First-principles data

optB88-vdW run on Zr₂S₃ (C2/m, monoclinic), v_S⁰ defect (site 2 of 2), cell size N_atoms = 30 finished: density of electronic states g(E) within roughly 0.4 eV on either side of the Fermi level = 0.410 states/eV per atom
HSE06+D3(BJ) run on CdI2-type ZrTe₂, Hf_Zr defect, 1-in-9 replacement finished: density of electronic states g(E) within roughly 0.4 eV on either side of the Fermi level = 0.160 states/eV per atom
r2SCAN+rVV10 run on Ta₄CoP (P4/mcc, tetragonal), C_P defect, 1-in-4 replacement finished: density of electronic states g(E) within roughly 0.4 eV on either side of the Fermi level = 0.682 states/eV per atom
DFT-HSE06 run on PbO₂ (Pnma, orthorhombic), Al_Pb defect, 1-in-8 replacement finished: density of electronic states g(E) within roughly 0.4 eV on either side of the Fermi level = 0.420 states/eV per atom
rev-vdW-DF2 run on Sr₃HfAl₂O₉ (P3̄m1, trigonal) finished: density of electronic states g(E) within roughly 0.4 eV on either side of the Fermi level = 0.566 states/eV per atom
r2SCAN+D3(BJ) run on TiHf₂TaSe₈ (P2/m, monoclinic), Nb_Hf defect (site 1 of 2), 1-in-4 replacement finished: density of electronic states g(E) within roughly 0.4 eV on either side of the Fermi level = 0.411 states/eV per atom
mBEEF run on MoCu₃Te₄ (P4̄3m, cubic) finished: density of electronic states g(E) within roughly 0.4 eV on either side of the Fermi level = 0.690 states/eV per atom
DFT-PBEsol run on ordered ScAs₀.₂₅Sb₀.₇₅ (Cmmm, orthorhombic), Se_As defect, 1-in-4 replacement finished: density of electronic states g(E) within roughly 0.4 eV on either side of the Fermi level = 0.233 states/eV per atom